Task: estimate the r2SCAN result for a neutral Rh vacancy (VRh) (4-fold site) in As3MnRh6Si [P-6m2, hexagonal] (33-atom cell, from the pure elements).
Answer: formation energy 1.49 eV